Al7NiRh2Ir4 (space group C2/m, no. 12) | HSE06 | near-Fermi-level density of states (DOS, window half-width ≈ 0.4 eV) 0.244 states/eV per atom